DFT results

Compound; Symmetry; Functional; Effective mass of electrons [m_0]
In2ZnSiO6; R3, No. 146; GGA-PBEsol; 0.23